Computed values

compound; space group; case; theory; result
Cd2SSe; P3m1, No. 156; (0001) in-plane biaxial strain of -1.5%; PBE; volume per atom 27.7 Å³/atom
Co21In2Ge6; Fm-3m, No. 225; -; PBE; magnetization M 0.74 μB/atom
Re4As6S3; R3m, No. 160; -2% axial strain in the [11-20] direction; PBEsol; "strain energy Es 3.988 meV/atom; longitudinal stress in uniaxial tension (+) or compression (−) -3.375 GPa"
Tl2LiInCl6; P-3m1, No. 164; P = 6 GPa; LDA; computed minimum direct band gap 2.810 eV